Q: What does r²SCAN+U give for the V_O⁰ defect in TiFeSr₂O₆ (space group P4/mmm, #123) (O-rich growth conditions)?
A: The E_f is 0.82 eV.

Task: estimate the HSEsol result for Be₁₆Mg₇Bi₂Te₂₃ (space group P1, #1).
Answer: theoretical band gap with SOC 0.66 eV, calculated density 4.96 g/cm3 and energy above the convex hull of competing phases 106 meV/atom